Simulation summary

Compound, Symmetry, Method, Remark, Excess enthalpy over a mechanical mixture of P63/mmc NbN and P63/mmc NbC [meV atom⁻¹]
CN₇Nb₈, P-3m1, AM05, doubtful: it includes the strain energy of another functional's geometry, -15.26